r2SCAN+rVV10 run on K2FeIO6 (#225) finished: computed smallest valence-to-conduction band separation at the same k-point = 1.46 eV